Crystal	Symmetry	Case	Theory	Lowest plasmon energy (best-conducting or mean polarization) [eV]
CaB₃C₃	P6̄2m, No. 189	wavelength: 532, thickness: 10	PBEsol, for the best-conducting or the mean polarisation	1.81